DFT results

[PET-MAD-S 1.6 (machine-learned potential)] rhombohedral LiNbO₃ [R3c], (112̄0) face, t_film = 10.4 Å: specific surface energy = 1.2 J/m^2
[PBE+D3(BJ)] HfTiS₂Se₂ [Pm], two-dimensional crystal, layer count 1: electron affinity = 5.4 eV
[PBEsol] ThSbTe [P4/nmm], (100) face, t_film = 6.6 Å: specific surface energy = 0.9 J/m^2
[PET-MAD-S 1.6 (machine-learned potential)] Ba₄HgCdSn₂ [R3̄m]: V/N = 38 Å^3/atom
[HSE06@PBE] tetragonal BaO2 [I4/mmm], (001) surface, 6.9 Å film: electron affinity = 1.5 eV
[AM05] TiSn2S6 [C2/m], sheet, 1 layer: reciprocal of the direction-averaged inverse hole effective mass = 0.303 m_e
[r2SCAN] La2O2Se [P-3m1], neutral La vacancy, 30-atom cell, from the pure elements (remark: doubtful: it includes the strain energy of another functional's geometry): defect formation enthalpy ΔH_f = 12.2 eV
[revPBE] hR3-CaSi₂, (101̄1) face, t_film = 12.9 Å: E_vac − E_F = 3.7 eV
[r2SCAN] Os₄Cd₃Si₃ [C2/m], (100) face, t_film = 7.0 Å: mean nearest-neighbour (NN) spacing = 2.515 Å, geometric slab thickness excluding atomic radii = 5.574 Å, separation of the closest pair of atoms = 2.372 Å
[HSE06@PBE] SnO₂ [I4/m], (100) face, t_film = 16.2 Å: computed lowest direct band-gap energy E_dir = 2.362 eV [experiment: bulk SnO2 (P42/mnm): band gap 3.5 eV (approximate)]
[PBEsol] Sn₂STe [Cm], (010) face, t_film = 4.3 Å: specific surface energy = 0.2 J/m^2
[optB88-vdW] MoSSe [P-6m2], Bi substituting for Mo (next to 6 S), 1 in 8 (remark: doubtful: it includes the strain energy of another functional's geometry): substitutional energy = 5.2 eV